Calculated properties

CoSi2 in Fm-3m, cleavage fracture on a (111) plane decorated with Ir_Co substitutional defects, fluorite-type structure, 2.05 Ir per nm² (1 per 4 primitive surface cells), charge-neutral cell, cleaved between atomic planes 1.53 Å apart, Si-terminated on both sides
functional: RPBE on rescaled r2SCAN geometries
remark: not checked against measurements
change in the relaxed work of separation per Ir atom (its segregation energy from the crystal to the new surface, negative if it embrittles): -0.38 eV
relative change in the relaxed work of separation (from the pure crystal's): -4.6 %
relaxed work of separation (both faces together): 2.51 J/m²